{"formula": "Cu diffusing along the Σ7 (321) grain boundary with symmetric tilt about [-111] in face-centred cubic Rh", "xc": "DFT (PBEsol)", "remark": "the same calculation in r2SCAN missed its lab check; may depend on the cell's width", "Cu interstitial/interstitialcy migration energy, [1-45] direction [eV]": 2.19}
{"formula": "Cu diffusion along the Σ5 (001) twist grain boundary in fcc Al", "xc": "r2SCAN meta-GGA", "remark": "this method missed its lab check", "Cu interstitial/interstitialcy migration energy, [310] direction [eV]": 0.64}